Calculated properties

* clean (-111)-oriented monoclinic HfO2 surface, S atom (bonded to 2 C, and to Hf of the surface) of intact adsorbed thiophene, adsorbed at a surface density of 0.76 × 10¹⁴ per cm²: HSE06 ΔSCF on r2SCAN+rVV10 geometries (remark: its lab check passed, but had no case like this) S 2p3/2 core-level binding energy (CLBE, from the surface's pre-adsorption vacuum level, aligned to one measured peak) 169.76 eV